Simulation summary

At the r2SCAN level, an O vacancy with added H near the interface of monoclinic HfO2(001) on amorphous SiO2 (0.7 Å into the monoclinic HfO2 from interface 1) (remark: one site in one model; the passivant doesn't stay bonded at the defect; includes a wider rearrangement of the stack; its depth differs with its charge; the same calculation in HSE06 missed its lab check) shows a transition level above valence band of monoclinic HfO2 (+3/+1) of 2.45 eV.